[PBEsol ΔSCF on r2SCAN+rVV10 geometries] W(110) (clean surface), surface W atom (bonded to 10 W, and to 2 C of the adsorbate; 0.1 Å above the adsorbate-free surface's top heavy atom) beside intact adsorbed Mo(C6H6)2, adsorbed at a surface density of 0.88 × 10¹⁴ per cm² (remark: its lab check passed, but had no case like this; partly dissociated, with a bond stretched by over 18%): EB(W 4f7/2) (EF = 0, calibrated to one experimental line) = 31.14 eV, ΔEB(W 4f7/2) relative to the substrate line = -0.26 eV
[r2SCAN ΔSCF on r2SCAN+rVV10 geometries] bare (0001) face of beta-Si3N4, W atom (bonded to 4 N, and to 3 N of the surface) of intact adsorbed W(NtBu)2(NMe2)2, adsorbed at a surface density of 0.67 × 10¹⁴ per cm² (remark: its lab check passed, but had no case like this; the surface is metastable, as it has a lower form; partly dissociated, with a bond stretched by over 18%; its calibration, in a metal, may not carry over; less sure, as electrons probably drifted into a level that the hole pulls down; less sure for a transition metal in a compound): W 4f7/2 BE (vs. E_vac of the adsorbate-free surface, one-point calibration to experiment) = 40.05 eV